Simulation summary

| crystal | symmetry | functional | elastic constant C33 [GPa] | elastic constant C44 [GPa] | Poisson's ratio (Hill average) | Vickers hardness (empirical estimate) [GPa] | longitudinal speed of sound in a polycrystal [km/s] | transverse speed of sound in a polycrystal [km/s] |
|---|---|---|---|---|---|---|---|---|
| Al5N4As | I-4 | DFT (PBEsol) | 244.2 | 130.2 | 0.271 | 13.03 | 8.734 | 4.895 |
| ordered Sn0.0625Si0.4375Ge0.5 | P-4m2 | DFT (PBEsol) | 129.2 | 62.41 | 0.226 | 7.868 | 5.929 | 3.528 |